Computed values

crystal & system & theory & remark & change in mean BE(O 1s) − mean BE(In 3d) vs. crystalline In₂O₃ [eV] & change in mean BE(O 1s) − mean BE(Zn 2p) vs. crystalline ZnO [eV] \\
\hline
a-In-Zn-O (cation ratio In:Zn = 1:3) & defect-free, quenched sample 5 & r2SCAN ΔSCF & such values missed their lab check; a learned potential made the glass & 0.06 & -0.44 \\